compound & system & theory & remark & result \\
\hline
surface reaction (CH3)3CNH2_ads → CH3C(CH2)(CH3)NH2_ads + H_ads on Ru(0001) with 7.9 × 10¹⁴ cm⁻² of preadsorbed NH & in-plane cell area 1.02 nm² & harmonic transition-state theory on r²SCAN+rVV10//rev-vdW-DF2 & the same calculation in rev-vdW-DF2 missed its lab check on clean surfaces' barriers; any barrier to entering the layer is left out; may be too fast, as any rise to the separated fragments isn't counted & decadic logarithm of the reactive sticking coefficient at 300 °C in the absence of blocking by the layer -1.9 \\
added boron atom in amorphous Ta4N5 & in one cell, at the most stable site, with nearby atoms N 1.44, N 1.44, N 1.47, Ta 2.55, Ta 2.56, Ta 2.77, Ta 2.85, Ta 3.01 Å away, without zero-point energy & RPBE on rescaled r²SCAN geometries & not checked against measurements; a most stable site has a host atom moved to another place, and a lower one may have been missed; a learned potential made the glass & lowest-energy-site solution energy per atom vs. α-rhombohedral B -0.42 eV \\